First-principles data

| crystal | system | functional | remark | free-energy increase ΔG at 25 °C between the two states identified by ωB97M-V as setting the barrier [kJ mol⁻¹] |
|---|---|---|---|---|
| splitting of the silicon–fluorine bond of Si(SiH3)3–F (a cluster mimicking silicon etched with a halogen) by OH⁻ in water | associative pathway, 2 additional explicit waters, etchant concentration 1 mol/L | B3LYP-D4/C-PCM | this method missed its lab check; rough, as its top isn't a saddle | 34.4 |